Simulation summary

## orthorhombic SrPd$_{3}$O$_{6}$ [Cmmm, orthorhombic]
r²SCAN (on a learned potential's structures, which DFT didn't relax again where its forces were small, with any size correction from that potential's own relaxations) results
diffusion barrier of oxygen vacancies along the easiest route: 1.69 eV

## monoclinic BaBi$_{2}$O$_{4}$ [C2/m, monoclinic]
r²SCAN+rVV10 (on a learned potential's structures, which DFT didn't relax again where its forces were small, with any size correction from that potential's own relaxations) results
remark: here with no correction for the supercell's size
diffusion barrier of oxygen vacancies along the easiest route: 0.37 eV

## orthorhombic Cu$_{2}$TiO$_{3}$ [Pccm, orthorhombic], ion: O, by: vacancy, directions: 1
r²SCAN (on a learned potential's structures, which DFT didn't relax again where its forces were small, with any size correction from that potential's own relaxations) results
diffusion barrier of oxygen vacancies along the easiest route: 0.07 eV

## tetragonal Ba$_{8}$Y$_{4}$CuW$_{3}$O$_{24}$ [I4/mmm, tetragonal]
r²SCAN+U (on a learned potential's structures, which DFT didn't relax again where its forces were small, with any size correction from that potential's own relaxations) results
remark: here with no correction for the supercell's size
diffusion barrier of oxygen vacancies along the easiest route: 1.51 eV

## orthorhombic RbLa$_{2}$InO$_{5}$ [Pnma, orthorhombic], ion: O, by: vacancy, directions: 1
r²SCAN (on a learned potential's structures, which DFT didn't relax again where its forces were small, with any size correction from that potential's own relaxations) results
diffusion barrier of oxygen vacancies along the easiest route: 0.36 eV

## triclinic Na$_{4}$Sb$_{2}$O$_{5}$ [P$\bar{1}$, triclinic], ion: O, by: vacancy, directions: 1
r²SCAN (on a learned potential's structures, which DFT didn't relax again where its forces were small, with any size correction from that potential's own relaxations) results
diffusion barrier of oxygen vacancies along the easiest route: 0.63 eV

## NiGa2O4 [Imma]
r²SCAN+U (on a learned potential's structures, which DFT didn't relax again where its forces were small, with any size correction from that potential's own relaxations) results
diffusion barrier of oxygen vacancies along the easiest route: 1.24 eV

## orthorhombic Mg$_{4}$NiO$_{5}$ [Fdd2, orthorhombic], ion: O, by: vacancy, directions: 1
r²SCAN+U (on a learned potential's structures, which DFT didn't relax again where its forces were small, with any size correction from that potential's own relaxations) results
remark: here with no correction for the supercell's size
diffusion barrier of oxygen vacancies along the easiest route: 0.42 eV

## trigonal BiAlTeO$_{6}$ [P$\bar{3}$1c, trigonal], ion: O, by: vacancy, directions: 1
r²SCAN (on a learned potential's structures, which DFT didn't relax again where its forces were small, with any size correction from that potential's own relaxations) results
diffusion barrier of oxygen vacancies along the easiest route: 1.80 eV

## monoclinic Zn$_{2}$PtO$_{4}$ [Cm, monoclinic]
r²SCAN (on a learned potential's structures, which DFT didn't relax again where its forces were small, with any size correction from that potential's own relaxations) results
remark: here with no correction for the supercell's size
diffusion barrier of oxygen vacancies along the easiest route: 2.90 eV

## orthorhombic CaBiZnVO$_{6}$ [Pnma, orthorhombic], ion: O, by: vacancy, directions: 1
r²SCAN (on a learned potential's structures, which DFT didn't relax again where its forces were small, with any size correction from that potential's own relaxations) results
diffusion barrier of oxygen vacancies along the easiest route: 0.22 eV

## MgHfO3 [R-3], ion: O, by: vacancy, directions: 1
r²SCAN (on a learned potential's structures, which DFT didn't relax again where its forces were small, with any size correction from that potential's own relaxations) results
diffusion barrier of oxygen vacancies along the easiest route: 0.90 eV

## orthorhombic La$_{2}$Cu$_{2}$O$_{5}$ [Pbam, orthorhombic], ion: O, by: vacancy, directions: 1
r²SCAN+U (on a learned potential's structures, which DFT didn't relax again where its forces were small, with any size correction from that potential's own relaxations) results
remark: here with no correction for the supercell's size
diffusion barrier of oxygen vacancies along the easiest route: 0.67 eV

## rhombohedral ZnPtO$_{3}$ [R$\bar{3}$, rhombohedral], ion: O, by: vacancy, directions: 1
r²SCAN (on a learned potential's structures, which DFT didn't relax again where its forces were small, with any size correction from that potential's own relaxations) results
diffusion barrier of oxygen vacancies along the easiest route: 1.65 eV

## Ca3TeO6 [Ia-3], ion: O, by: vacancy, directions: 1
r²SCAN (on a learned potential's structures, which DFT didn't relax again where its forces were small, with any size correction from that potential's own relaxations) results
diffusion barrier of oxygen vacancies along the easiest route: 0.82 eV

## garnet-type Li$_{3}$La$_{3}$Te$_{2}$O$_{12}$, ion: O, by: vacancy, directions: 1
r²SCAN (on a learned potential's structures, which DFT didn't relax again where its forces were small, with any size correction from that potential's own relaxations) results
diffusion barrier of oxygen vacancies along the easiest route: 1.58 eV

## orthorhombic RaBaWO$_{5}$ [Pnma, orthorhombic], ion: O, by: vacancy, directions: 1
r²SCAN (on a learned potential's structures, which DFT didn't relax again where its forces were small, with any size correction from that potential's own relaxations) results
diffusion barrier of oxygen vacancies along the easiest route: 0.03 eV

## GdTiO3 [Pnma]
r²SCAN+U (on a learned potential's structures, which DFT didn't relax again where its forces were small, with any size correction from that potential's own relaxations) results
remark: here with no correction for the supercell's size
diffusion barrier of oxygen vacancies along the easiest route: 1.41 eV

## rhombohedral MgW$_{6}$O$_{12}$ [R$\bar{3}$, rhombohedral], ion: O, by: vacancy, directions: 1
r²SCAN (on a learned potential's structures, which DFT didn't relax again where its forces were small, with any size correction from that potential's own relaxations) results
diffusion barrier of oxygen vacancies along the easiest route: 1.53 eV